DFT results

Bi1 Ga2 O8 Sb1 (010) surface (space group Cmmm, No. 65), 10.0 Å film by DFT-r2SCAN → surface energy per unit area 0.69 J/m2